DFT results

| Crystal | Symmetry | Theory | ρ_calc [g/cc] | Energy relative to competing phases [meV atom⁻¹] | Cohesive energy Ec [eV atom⁻¹] |
|---|---|---|---|---|---|
| LiBaMgInTe3 | R3m | r²SCAN+rVV10 | 4.66 | 76 | 3.40 |